{"formula": "Sc2AlGaO6 (scandium aluminum gallium oxide)", "sg": "Cm", "xc": "MACE-MPA-0 (machine-learned potential)", "formation enthalpy [eV/atom]": -3.1}
{"formula": "PdMoTe4 (palladium molybdenum telluride)", "sg": "P-3m1", "xc": "rev-vdW-DF2", "formation enthalpy [eV/atom]": -0.1}
{"formula": "O4SiZr", "sg": "P-4m2", "xc": "MACE-MPA-0+D3(BJ) (machine-learned potential)", "formation enthalpy [eV/atom]": -2.8, "experiment": "O4SiZr (zircon, I41/amd): formation enthalpy = -2033.4 kJ/mol, or -3.5125 eV/atom"}
{"formula": "CaO6Sb2", "sg": "Fm-3m", "xc": "DFT-PBE", "formation enthalpy [eV/atom]": -1.6}
{"formula": "intermetallic TiW", "sg": "Pmmn", "xc": "DFT-PBEsol", "formation enthalpy [eV/atom]": 0.2}
{"formula": "MoAg", "sg": "R-3m", "xc": "DFT-PBE", "remark": "doubtful: it includes the strain energy of another functional's geometry", "formation enthalpy [eV/atom]": 0.5}
{"formula": "Ge3Ni2Pt2Si", "sg": "Pm", "xc": "WC", "remark": "doubtful: it includes the strain energy of another functional's geometry", "formation enthalpy [eV/atom]": -0.4}
{"formula": "GePdPtSi", "sg": "Pmc2_1", "xc": "PET-OMat-S (machine-learned potential)", "formation enthalpy [eV/atom]": -0.5}
{"formula": "ReSTe", "sg": "P63mc", "xc": "DFT-r2SCAN", "remark": "doubtful: it includes the strain energy of another functional's geometry", "formation enthalpy [eV/atom]": -0.1}
{"formula": "ordered Hf0.75Zr0.25O2", "sg": "Pmm2", "xc": "DFT-PBE", "formation enthalpy [eV/atom]": -3.5}
{"formula": "Ge3Mn2Si2Ti4", "sg": "Ibam", "xc": "DFT-PBE", "formation enthalpy [eV/atom]": -0.4}
{"formula": "In6GaAlAs8", "sg": "Pm", "xc": "DFT (LDA)", "remark": "doubtful: it includes the strain energy of another functional's geometry", "formation enthalpy [eV/atom]": -0.2}
{"formula": "CaTi2S4 (calcium titanium sulfide)", "sg": "P2/m", "xc": "PET-OMat-S (machine-learned potential)", "formation enthalpy [eV/atom]": -1.6}
{"formula": "TiTaCN", "sg": "P4/mmm", "xc": "WC", "formation enthalpy [eV/atom]": -1.4}
{"formula": "intermetallic FeNi2", "sg": "I4/mmm", "xc": "LAK", "remark": "doubtful: it includes the strain energy of another functional's geometry", "formation enthalpy [eV/atom]": 0.0}
{"formula": "YAlSe3 (yttrium aluminum selenide)", "sg": "R-3c", "xc": "DFT-PBE", "formation enthalpy [eV/atom]": -1.2}
{"formula": "TiHf2S3Se3", "sg": "P3m1", "xc": "SevenNet-0 (machine-learned potential)", "remark": "doubtful: it includes the strain energy of another functional's geometry", "formation enthalpy [eV/atom]": -1.4}
{"formula": "FeAu2Ni", "sg": "P4/mmm", "xc": "DFT-PBEsol", "remark": "not the ground state", "formation enthalpy [eV/atom]": 0.2}
{"formula": "Hf2Zr5N7 (hafnium zirconium nitride)", "sg": "C2/m", "case": "ordered, space group C2/m, 33% unlike pairs", "xc": "PET-OMat-S (machine-learned potential)", "formation enthalpy [eV/atom]": -1.8}
{"formula": "PtNi2", "sg": "I4/mmm", "xc": "SevenNet-l3i5 (machine-learned potential)", "formation enthalpy [eV/atom]": 0.0}
{"formula": "CrTaO4 (chromium tantalum oxide)", "sg": "Pmn2_1", "xc": "DFT-PBEsol", "formation enthalpy [eV/atom]": -2.4}
{"formula": "Ta5As6", "sg": "P63/mcm", "xc": "SevenNet-0 (machine-learned potential)", "formation enthalpy [eV/atom]": -0.4}
{"formula": "Se7TeW2Zr2", "sg": "P3m1", "xc": "rev-vdW-DF2", "formation enthalpy [eV/atom]": -0.8}
{"formula": "CGeSiSn", "sg": "P3m1", "xc": "DFT-PBEsol", "formation enthalpy [eV/atom]": 0.4}
{"formula": "intermetallic Nb3Mo3PtAl", "sg": "Pmm2", "xc": "PET-MAD-S 1.6 (machine-learned potential)", "formation enthalpy [eV/atom]": -0.3}
{"formula": "ordered MgS0.25Se0.75", "sg": "R3m", "xc": "DFT-PBEsol", "formation enthalpy [eV/atom]": -1.3}
{"formula": "CaPbSn2Se6 (calcium lead tin selenide)", "sg": "P4/mmm", "xc": "DFT-PBE", "remark": "doubtful: it includes the strain energy of another functional's geometry", "formation enthalpy [eV/atom]": -0.2}
{"formula": "MnNi2Sb (manganese nickel antimonide)", "sg": "P6_3/mmc", "xc": "SevenNet-0 (machine-learned potential)", "formation enthalpy [eV/atom]": -0.1}
{"formula": "Mn3SnN (manganese tin nitride)", "sg": "Pm-3m", "xc": "DFT-PBEsol", "formation enthalpy [eV/atom]": -0.3}
{"formula": "MnCoP (manganese cobalt phosphide)", "sg": "Pnma", "xc": "DFT-PBEsol", "formation enthalpy [eV/atom]": -0.7}
{"formula": "Br3I3Na2Sn", "sg": "Fmm2", "xc": "DFT-r2SCAN", "remark": "doubtful: it includes the strain energy of another functional's geometry", "formation enthalpy [eV/atom]": -1.1}
{"formula": "intermetallic NiAgIn2", "sg": "C2/m", "xc": "DFT-r2SCAN", "formation enthalpy [eV/atom]": -0.1}